Simulation summary

compound & symmetry & system & functional & result \\
\hline
ullmannite-type IrBiTe & - & (001) face, 9.8 Å film & TASK & E_vac − E_CBM 4.29 eV \\
ScCuSe2 & No. 10 & substitutional Te impurity at the Se site (Te(Se)) (next to 2 Cu and 3 Sc), 1 in 16 & DFT (r2SCAN) & computed largest eigenvalue gap in the neighborhood of the Fermi level 0.442 eV; computed energy of the lowest unoccupied state relative to the highest occupied state 0.442 eV \\